Simulation summary

With DFT (PBEsol), we obtain for tin tungsten oxide (SnWO5) (No. 6) (under uniaxial strain of -2.4% in the [100] direction) a maximum first-shell Sn–neighbour separation r_max of 2.141 Å and a mean strain normal to the load axis of 0.348 %.
With rev-vdW-DF2, we obtain for SSe5Sn6 (No. 38) (-1% biaxial strain parallel to (001)) a maximum first-shell Sn–neighbour separation r_max of 3.015 Å and a strain perpendicular to the (001) plane of 0.275 %.
With DFT (PBE), we obtain for lead titanium tin oxide (Pb2TiSnO6) (No. 25) (+0.75% biaxial strain parallel to (100)) a maximum first-shell Sn–neighbour separation r_max of 2.280 Å and a strain perpendicular to the (100) plane of -0.572 %.
With rev-vdW-DF2, we obtain for ordered SnS0.5Se0.5 (No. 31) a maximum first-shell Sn–neighbour separation r_max of 2.805 Å.
With DFT (PBEsol), we obtain for intermetallic La2IrSn4 (No. 38) a maximum first-shell Sn–neighbour separation r_max of 3.300 Å.
Calculations on Pb2HfSnO6 (Pmm2) with DFT (PBEsol) yield a maximum first-shell Sn–neighbour separation r_max of 2.139 Å.
Calculations on α-O4SnW (+2.4% biaxial strain parallel to (010)) with r2SCAN meta-GGA yield a maximum first-shell Sn–neighbour separation r_max of 2.390 Å and a strain perpendicular to the (010) plane of -1.337 %.
With DFT (PBE), we obtain for tin germanide (Sn4Ge3) (No. 12) (-2.4% biaxial strain parallel to (010)) a maximum first-shell Sn–neighbour separation r_max of 3.748 Å and a strain perpendicular to the (010) plane of 3.790 %.
With DFT (PBE), we obtain for ordered Cu2Sn0.5Si0.5O4 (No. 10) (+3% biaxial strain parallel to (001)) a maximum first-shell Sn–neighbour separation r_max of 2.176 Å and a strain perpendicular to the (001) plane of -2.115 %.
With DFT (PBEsol), we obtain for intermetallic PdAuSn8 (No. 21) a maximum first-shell Sn–neighbour separation r_max of 3.047 Å.
Calculations on ordered Sn0.5Ge0.5 (No. 69) with DFT (PBE) yield a maximum first-shell Sn–neighbour separation r_max of 3.295 Å.
With DFT (PBEsol), we obtain for copper tin molybdenum sulfide (Cu6SnMoS8) (No. 6) (+1% biaxial strain parallel to (001)) a maximum first-shell Sn–neighbour separation r_max of 2.437 Å and a strain perpendicular to the (001) plane of -1.142 %.
With rev-vdW-DF2, we obtain for tin tungsten selenide (SnWSe4) (No. 10) (pressurized to 1 GPa) a maximum first-shell Sn–neighbour separation r_max of 2.801 Å and a relative volume variation of -2.633 %.
With r2SCAN meta-GGA, we obtain for ordered Sn0.125Ge0.125Si0.75 (No. 38) a maximum first-shell Sn–neighbour separation r_max of 2.537 Å.
Calculations on ordered Sn0.5Si0.5O2 (No. 65) (-0.8% biaxial strain parallel to (100)) with DFT (PBE) yield a maximum first-shell Sn–neighbour separation r_max of 2.087 Å and a strain perpendicular to the (100) plane of 0.363 %.
Calculations on ordered Hg2Sn0.5Ge0.5Se4 (No. 5) (under uniaxial strain of +1.2% in the [010] direction) with DFT (PBE) yield a maximum first-shell Sn–neighbour separation r_max of 2.585 Å and a mean strain normal to the load axis of -0.314 %.
With DFT (PBEsol), we obtain for intermetallic Ni3Au3Sn2 (No. 6) (+1% biaxial strain parallel to (001)) a maximum first-shell Sn–neighbour separation r_max of 3.193 Å and a strain perpendicular to the (001) plane of -1.648 %.
With PBE+D3(BJ), we obtain for SSeSn (No. 11) (+1.6% biaxial strain parallel to (100)) a maximum first-shell Sn–neighbour separation r_max of 2.735 Å and a strain perpendicular to the (100) plane of -1.894 %.
Calculations on CGe3Si3Sn (No. 8) (under uniaxial strain of -0.75% in the [010] direction) with DFT (PBE) yield a maximum first-shell Sn–neighbour separation r_max of 2.263 Å and a mean strain normal to the load axis of 0.234 %.